DFT results

formula, space group, case, functional, remark, conduction-band effective mass [m_0]
Hf2ZrS3Se3, P31m, "sheet, 3 layers", rev-vdW-DF2, -, 0.42
triclinic Ag2AlGaSSe3, P1, -, DFT (r2SCAN), -, 0.16
monoclinic AgGaSeSO8, Cm, -, MS2, -, 0.46
CsSnSbBr6, P312, -, r2SCAN-L, -, 0.75
triclinic hafnium zirconium palladium sulfide HfZrPdS6, P1, -, MS1, doubtful, 0.39
monoclinic Hg2ZnCd7S4Se6, Cm, -, DFT (r2SCAN), -, 0.08
hexagonal CsBrF2, P6_3/mmc, -, DFT (r2SCAN), -, 1.27
rhombohedral As3Se2SCl3, R3, -, HSE06+D3(BJ), -, 0.32
monoclinic BiSbSe2Te, P2_1/m, -, DFT-LDA, doubtful: the gap is so narrow that the bands may be inverted, 0.10
monoclinic HfTi3Pd4In2Sb2, C2, -, hybrid DFT (HSE06), doubtful, 0.85
trigonal BaTiP2O8, P-3, -, mBJ, doubtful, 4.63
monoclinic ordered InSe0.75S0.25, P2/m, -, HSE12s, -, 0.15
orthorhombic ordered Ba0.75Sr0.25O, Cmmm, -, TASK, doubtful, 0.53
monoclinic ZnCd4SeSTe3, Cm, -, DFT (PBEsol), doubtful: the gap is so narrow that the bands may be inverted, 0.05
orthorhombic cesium lead iodide dibromide (CsPbIBr2), Cmc2_1, -, rSCAN, -, 0.57
tetragonal LiO2Cl, P4_2/ncm, "nanosheet, 1L", DFT (r2SCAN), -, 1.18